DFT results

Pb-doped Al Σ5 (210)[001] symmetric tilt grain boundary (fcc) (solute at the most compressed Al site of the GB, 1 atom per 0.89 nm²) was studied in DFT (r2SCAN) (remark: this method missed its lab check), where its energy change on moving the solute from a substitutional site in bulk Al to the segregation site equals -0.05 eV.